Computed values

compound	symmetry	system	functional	volume [Å³ per atom]
NbRe4	I4/mmm	-	SevenNet-0 (machine-learned potential)	16
TiPtSSe₃	Pm	under biaxial strain of -0.75% in the (100) plane	rVV10	21